Simulation summary

GaBAs$_2$ [#115] / PBEsol / D$_{calc}$: 5.363 g/cc / ⟨d$_{NN}$⟩: 2.210 Å / a: 3.649 Å / cell length c: 5.358 Å / ⟨d⟩ from the B site to its 4 NNs: 2.151 Å